Q: What does HSE06 on r2SCAN geometries give for an O atom (bonded to 3 In and 1 Ga; 2.94 Å from the defect) at an O vacancy holding one H (charge +1; as H on metal; the missing O was bonded to 2 In and 1 Zn; nearest metals Zn at 1.8 Å, In at 2.1 Å, In at 2.1 Å, Ga at 3.3 Å and Zn at 3.5 Å) in amorphous InGaZnO4 (cooled at 3 K/ps) (remark: such values missed their lab check; a learned potential made the glass)?
A: The ¹⁷O quadrupole coupling C_Q (eQV_zz/h) is -2.21 MHz.

Q: What does ωB97X-D3(BJ) give for the transition state of the gas-phase reaction MoO2Br2 + Si(NH2)(OSiH3)3 → MoO(NHSi(OSiH3)3)(OH)Br2 (singlet path; second reactant: a molecular model of an amino group on oxide; surface modeled: silicon oxynitride) (remark: another of the model's groups binds in the highest saddle, which may lie too low)?
A: The absolute frequency of the imaginary mode is 1231 cm⁻¹, the d(Mo–O) of the additional bond between the reactants is 2.54 Å, the Mayer bond order of the additional Mo–O bond between the two reactants is 0.16 and the Hirshfeld partial charge summed over the first reactant's atoms is 0.03 e.

Task: estimate the HSE06 on r2SCAN geometries result for an ordered substitutional alloy with Ga occupying 1/2 of the Al sites in aluminum nitride (AlN) (P63mc) (B4 parent lattice, cell formula AlGaN2, cell symmetry P3m1, total charge 0, complete (0001) planes of Ga, [0001] tensile test under uniaxial stress conditions) (remark: not checked against measurements; earlier instabilities weren't tested).
Answer: theoretical tensile strength (estimated at the strain of the r2SCAN stress peak) 38.3 GPa

Q: What does harmonic transition-state theory on rev-vdW-DF2 give for the elementary step CH2OH* → CHOH* + H* on β-Mo2N(001) (Mo/N termination) (remark: this method missed its lab check on barriers; the program warned about an electronic state)?
A: The log10 kf(200 °C) in s⁻¹ is 6.9, the log10 kf(300 °C) in s⁻¹ is 7.9, the log10 kf(400 °C) in s⁻¹ is 8.7 and the log10 of the reverse rate constant in s⁻¹ at 300 °C, per site at unit coverages is 6.8.

Q: What does HSE06 give for oxygen vacancy (V_O) in amorphous indium zinc oxide with In:Zn = 1:3 (site-averaged (7 sites), O site coordinated by 2 In + 2 Zn) (remark: a learned potential made the glass; not checked against measurements; the RPA puts such levels lower in energy; leaves out sites that trap nothing; some of its traps are shallow in r2SCAN, and may ionise in a larger cell)?
A: The (0/2+) defect level below the bottom of the conduction band is -0.19 eV and the EC − ε(+2/0), both charge states at one site is -0.12 eV.

Task: estimate the LC-ωPBE-D3(BJ)/SMD//B3LYP-D4 result for the aqueous oxidation of the Ge-Si bond of GeH(SiH3)F-SiH3 (a cluster model of SiGe) by H2O2 (3 further explicit waters, etchant at 1 mol/L, multistep oxidation) (remark: this method missed its lab check; ωB97M-V's barriers for Ge and SiGe are far above those from measured etch rates).
Answer: largest free energy barrier at 25 °C measured from the reactants or any preceding minimum 127.0 kJ/mol and lg(k/s⁻¹) per bond from Eyring theory at 25 °C and c(etchant) = 1 mol/L -9.5

Q: What does LAK on r2SCAN geometries give for an O atom (bonded to 2 In and 2 Ga at 1.86 to 2.37 Å) in amorphous indium-gallium oxide (1:1 In:Ga) (quenched structure 4, no defects) (remark: such values missed their lab check; a learned potential made the glass)?
A: The ¹⁷O quadrupole coupling C_Q (eQV_zz/h) is 2.93 MHz.

Task: estimate the HSE06 result for a V_O-V_O pair in hafnon (hafnium silicate) (charge +1, spin 1/2, about C2v symmetry, nucleus: O with 1 Si at 1.63 Å and 2 Hf at 2.14 to 2.22 Å, 3.51 Å from the atom with the most spin, mean of 4 alike).
Answer: ¹⁷O principal hyperfine coupling constant (smallest in magnitude) -2.45 MHz, ¹⁷O A-tensor eigenvalue of intermediate magnitude -2.51 MHz, principal component of A(¹⁷O) with the largest absolute value -7.35 MHz and core-polarisation term of the isotropic ¹⁷O HFCC 1.10 MHz